Formula; Symmetry; Case; Functional; Remark; Result
Sr2LaF7; Imm2, orthorhombic; element: F, temperature: 800, vacancies: 0; PET-MAD corrected by r²SCAN, by classical dynamics; from a line fitted to a curved Arrhenius plot; F diffusion activation energy E_a (pristine crystal, MD with a DFT-corrected MLIP) 0.47 eV
KPbBiF6; P-6; -; PET-MAD corrected by r²SCAN, by classical dynamics; -; "F diffusion activation energy E_a (pristine crystal, MD with a DFT-corrected MLIP) 2.85 eV; base-10 logarithm of the fluorine tracer diffusion coefficient (or its upper limit) in the pristine crystal at 800 K from molecular dynamics using a DFT-corrected interatomic potential -7.16 cm²/s; log F-ion conductivity (or upper bound) of the defect-free crystal at 800 K -2.20 log₁₀ of S/cm"
Ra5Cl2F8; P3m1, trigonal; -; PET-MAD corrected by r²SCAN, by classical dynamics; -; "F diffusion activation energy E_a (pristine crystal, MD with a DFT-corrected MLIP) 1.21 eV; base-10 logarithm of the fluorine tracer diffusion coefficient (or its upper limit) in the pristine crystal at 800 K from molecular dynamics using a DFT-corrected interatomic potential -6.87 cm²/s; log F-ion conductivity (or upper bound) of the defect-free crystal at 800 K -2.04 log₁₀ of S/cm"